Task: estimate the vdW-DF-C09 result for the strontium magnesium oxide SrMg₃O₄ (Pm3̄m).
Answer: V/N 12.1 Å^3/atom